Calculated properties

Within HSE06, SiO2 (space group C2/m) is found to have a conduction-band effective mass of 0.64 m_e. In experiments on SiO2 (amorphous), the electron mass is 0.5 m_e (film, tunnelling effective mass, thermally grown thin oxide, Fowler-Nordheim tunnelling).
BAl₆P₂As₅ (space group Imm2) (+0.5% biaxial strain in the (001) plane) was studied in r2SCAN, where its conduction-band effective mass equals 0.35 m_e.
MgZn₄S₃Se₂ (space group R3m) was studied in r2SCAN, where its conduction-band effective mass equals 0.18 m_e.
C₁₈H₁₀Cl₂P₂ (space group P2₁/c) was studied in r2SCAN+D3(BJ), where its conduction-band effective mass equals 2.88 m_e.
CsKAu₂Cl₈ (space group C2) (+4.5% shear strain between [010] and [001]) was studied in PBEsol (remark: doubtful), where its conduction-band effective mass equals 4.70 m_e.
LaKSeTe (space group R3m) was studied in PBEsol, where its conduction-band effective mass equals 0.59 m_e.
Within r2SCAN+D4, LiH3O2 (space group C2/m) (+1.5% biaxial strain in the (001) plane) is found to have a conduction-band effective mass of 0.56 m_e.
Cs2InCl5 (space group P4/mmm) (+1% uniaxial strain along [100], other dimensions held) was studied in HSE06, where its conduction-band effective mass equals 0.63 m_e.
BaSrLaTaO6 (space group Cm) was studied in PBEsol, where its conduction-band effective mass equals 0.87 m_e.
Within rVV10, C₁₀H₈N₂ (space group P2₁/c) (at 1.5 GPa) is found to have a conduction-band effective mass of 3.88 m_e.
Sn₃PtS₇Te (space group R3m) (+2% uniaxial strain along [0001]) was studied in HSE06, where its conduction-band effective mass equals 0.49 m_e.
FrCsAu6Se4 (space group C2/m) (+2.4% biaxial strain in the (010) plane) was studied in r2SCAN (remark: doubtful: it relaxed to a cell whose proportions differ from the given one's by over 8%), where its conduction-band effective mass equals 0.36 m_e.